Calculated properties

r2SCAN + transition-state theory with a kT/h prefactor run on a Si dangling bond (backed by two Si and one Ge) near the interface of SiO2 on Si0.75Ge0.25(110) strained to Si, 0.8 Å into the Si0.75Ge0.25 from interface 2, total charge 0, reaction: Si• + HF → Si-F + H (remark: one path at one site in one model; the released atom ends up bonded, not free; not checked against measurements) finished: base-10 logarithm of the zero-point-corrected forward rate in s⁻¹ at 125 °C = -1.1, base-10 logarithm of the zero-point-corrected forward rate in s⁻¹ at 400 °C = 4.8, log10(k_reverse [s⁻¹]) at 125 °C, incl. ZPE = -2.6, log10(k_reverse [s⁻¹]) at 400 °C, incl. ZPE = 4.0
r2SCAN run on ordered Hf₀.₅Zr₀.₅O₂ [Pc], La substituting for Hf adjacent to Y substituting for Hf, ferroelectric orthorhombic phase with alternating (001) planes of Hf and Zr, q = 0 finished: Bader charge of one O atom 3.0 Å from the defect center = -1.35 e, Bader charge of one O atom 3.4 Å from the defect center = -1.36 e, Bader charge of one O atom 3.5 Å from the defect center = -1.31 e, Bader charge of one O atom 3.8 Å from the defect center = -1.34 e, Bader charge of one O atom 3.9 Å from the defect center = -1.35 e, Bader charge of one O atom 4.1 Å from the defect center = -1.32 e
r2SCAN run on Ti2CN [I41/amd], Mn migration by the interstitial mechanism, an ordered alloy finished: Q_Bader(Mn), lowest-energy state = 0.69 e, magnetic moment of Mn in the lowest-energy state = 1.68 μ_B, relaxation volume Ω_rel of the lowest-energy state = 18.5 Å^3, d_min(Mn-N) in the lowest-energy configuration = 1.89 Å, d_min(Mn-C) in the lowest-energy configuration = 1.90 Å, d_min(Mn-Ti) in the lowest-energy configuration = 2.19 Å
rev-vdW-DF2 run on the reaction Al(C2H5)2(Cp)* → Al(C2H5)(Cp)* + C2H5* on Al/Ru-terminated RuAl(110) (remark: this method missed its lab check; an adsorbate's ring lies on the surface, and has nearly left its metal) finished: activation energy from the adsorbed reactant = 0.09 eV